First-principles data

formula  system  functional  remark  segregation energy from its most stable site in bulk W (negative if bound) (most stable site) [eV]
S at the Σ3 (112)[1-10] symmetric tilt grain boundary (coherent twin) in bcc W  1.36 solute atoms per nm²  RPBE  the same calculation in r2SCAN missed its lab check  -0.56